LiPt6Pd (P4/mmm), V_Pt⁰ (next to 4 Pd and 8 Pt), supercell size: 32 atoms by RPBE -> average DOS within approximately ±0.4 eV of the Fermi level 1.080 states/eV per atom